Simulation summary

ordered Mg0.125Zn0.875Se (F-43m), interstitial Fe atom (Fe(i)), an ordered alloy by DD-RSH-CAM => nearest-neighbor Fe-Se distance (charge state +2) 2.47 Å, nearest-neighbor Fe-Se distance (charge state +1) 2.40 Å
γ-InSe (R3m), interstitial Fe by DFT-HSE06 => nearest-neighbor Fe-Se distance (charge state +2) 2.66 Å, nearest-neighbor Fe-Se distance (charge state +1) 2.62 Å